formula	symmetry	system	functional	remark	result	experiment
Ag4S5Se3Si2Zn2	P1, no. 1	+1.5% [100] uniaxial strain	GGA-PBEsol	-	energy relative to the unstrained structure 1.319 meV atom⁻¹; uniaxial stress σ (positive in tension) 1.327 GPa	-
Cs4SSe	P4/mmm	-	r²SCAN	-	electron effective mass m* 0.35 m_e	-
AgCu2Ir	P4/mmm, no. 123	-	r2SCAN+SOC	-	mean atomic volume 14 A^3/atom	-
Cu3GaHf2	R-3m, no. 166	-	PET-OMat-S (machine-learned potential)	-	lowest q = 0 optical phonon frequency ν_opt (minus sign if imaginary) 84.22 cm⁻¹	-
Mg3SSe2	Immm, no. 71	-1% (001) biaxial strain	PET-OMat-S (machine-learned potential)	-	mean atomic volume 20 A^3/atom	-
NbW3	P42/mmc	-	HSE	-	lowest q = 0 optical phonon frequency ν_opt (minus sign if imaginary) 105.2 cm⁻¹	-
Te	P3121	-	GGA-PBEsol	doubtful: two programs disagree under PBEsol	c-axis coefficient of thermal expansion (CTE) at 300 K 4.384 10⁻⁶/K	linear thermal expansion coefficient = -1.6 10⁻⁶/K (A8, along c)
AuCuLiPSe4	I-4, no. 82	+1.5% uniaxial deformation along [001], cell otherwise fixed	HSE	-	computed smallest direct gap 1.467 eV; energy relative to the unstrained structure 0.914 meV atom⁻¹; uniaxial stress σ (positive in tension) 0.871 GPa	-